{"compound": "zincblende GaP", "system": "S-vacancy pair (S_P–v_Ga), charge state -1, total spin 1/2, point group approx. Cs", "method": "HSE", "total spin-up minus spin-down population of the Ga atoms [electrons]": 0.10, "total spin-up minus spin-down population of the P atoms [electrons]": 0.90, "total spin-up minus spin-down population of the S atoms [electrons]": 0.00}
{"compound": "wurtzite GaN", "space_group": "P63mc", "system": "Li on Ga's site next to O on N's site, charge 0, spin 1/2, about Cs symmetry", "method": "PBEsol on HSE06 geometries", "total spin-up minus spin-down population of the Ga atoms [electrons]": 0.00, "total spin-up minus spin-down population of the Li atoms [electrons]": 0.02, "total spin-up minus spin-down population of the N atoms [electrons]": 0.98, "total spin-up minus spin-down population of the O atoms [electrons]": 0.00}
{"compound": "monoclinic ZrO2", "space_group": "P21/c", "system": "Ga on Zr's site, charge +1, spin 1, about C1 symmetry", "method": "DD-PBE0 on HSE06 geometries", "remark": "a lower, rearranged state exists", "total spin-up minus spin-down population of the Ga atoms [electrons]": -0.01, "total spin-up minus spin-down population of the O atoms [electrons]": 2.07, "total spin-up minus spin-down population of the Zr atoms [electrons]": -0.06}
{"compound": "rocksalt MgO", "system": "Ga-Sc pair (Ga_Mg–Sc_Mg), net charge +1, spin state S = 1/2, defect symmetry ~C2v", "method": "r²SCAN on HSE06 geometries", "remark": "this charge is never the stable one", "total spin-up minus spin-down population of the Ga atoms [electrons]": 0.41, "total spin-up minus spin-down population of the Mg atoms [electrons]": 0.08, "total spin-up minus spin-down population of the O atoms [electrons]": 0.52, "total spin-up minus spin-down population of the Sc atoms [electrons]": 0.00}
{"compound": "β-Ga2O3", "system": "Li-N pair (Li_Ga–N_O), charge: 0 e, spin: 1/2, sites: O (CN = 3, mean d(O–Ga) = 1.91 Å) and Ga (CN = 6, mean d(Ga–O) = 2.00 Å), approx. symmetry: C1", "method": "r²SCAN on HSE06 geometries", "total spin-up minus spin-down population of the Ga atoms [electrons]": 0.00, "total spin-up minus spin-down population of the Li atoms [electrons]": 0.00, "total spin-up minus spin-down population of the N atoms [electrons]": 0.71, "total spin-up minus spin-down population of the O atoms [electrons]": 0.29}
{"compound": "InGaZnO4", "space_group": "P2/m", "system": "Mg on Zn's site next to W on In's site, Ga and Zn ordered in rows, charge +2, spin 1/2, on the In site with 6 O at a mean 2.19 Å, about C1 symmetry", "method": "r²SCAN on HSE06 geometries", "remark": "sensitive to the k-mesh", "total spin-up minus spin-down population of the Ga atoms [electrons]": 0.01, "total spin-up minus spin-down population of the In atoms [electrons]": 0.04, "total spin-up minus spin-down population of the Mg atoms [electrons]": 0.00, "total spin-up minus spin-down population of the O atoms [electrons]": 0.21, "total spin-up minus spin-down population of the W atoms [electrons]": 0.74, "total spin-up minus spin-down population of the Zn atoms [electrons]": 0.00}
{"compound": "hafnium zirconium oxide HfZrO4", "space_group": "Pc", "system": "Ga-vacancy pair (Ga_Hf–v_O), ferroelectric orthorhombic phase with alternating (001) planes of Hf and Zr, q = 0, S = 1/2, at the O site neighboring 2 Hf and 1 Zr at 2.11 Å on average, near-C1 symmetry", "method": "PBEsol on HSE06 geometries", "remark": "this charge is never the stable one", "total spin-up minus spin-down population of the Ga atoms [electrons]": 0.38, "total spin-up minus spin-down population of the Hf atoms [electrons]": 0.07, "total spin-up minus spin-down population of the O atoms [electrons]": 0.42, "total spin-up minus spin-down population of the Zr atoms [electrons]": 0.12}
{"compound": "diamond-cubic Ge", "space_group": "Fd-3m", "system": "Ga-S pair (Ga_Ge–S_Ge), approximately trigonal (C_3v) centre, charge q = 0, spin state S = 1/2, lattice constants from experiment", "method": "PBEsol on HSE06 geometries", "remark": "the cell is far too small for this state; sensitive to the k-mesh", "total spin-up minus spin-down population of the Ga atoms [electrons]": 0.01, "total spin-up minus spin-down population of the Ge atoms [electrons]": 0.94, "total spin-up minus spin-down population of the S atoms [electrons]": 0.05}
{"compound": "bixbyite In2O3", "system": "Ga-N pair (Ga_In–N_O), S = 1/2 center of charge 0 and roughly C1 symmetry, on the In site coordinated by 6 O at 2.19 Å on average", "method": "HSE", "total spin-up minus spin-down population of the Ga atoms [electrons]": -0.01, "total spin-up minus spin-down population of the In atoms [electrons]": 0.00, "total spin-up minus spin-down population of the N atoms [electrons]": 0.84, "total spin-up minus spin-down population of the O atoms [electrons]": 0.17}